| formula | case | functional | remark | uncorrected ΔE_red (stoichiometric → reduced interface, vs. O2 at 0 K) [eV per O removed] |
|---|---|---|---|---|
| (001)-oriented polar orthorhombic Hf0.5Zr0.5O2 film (space group Pca2_1) between two short-circuited RuAl(110) electrodes | 8 cation planes thick, ordered alloy, CsCl-type RuAl strained to fit the film, abrupt single-domain model, polarization counted from cubic fluorite, with 1/2 O removed for each outermost cation at its top interface, polarized toward the top interface | r2SCAN+rVV10 | not checked against measurements; includes any change in the interface's reconstruction | 4.14 |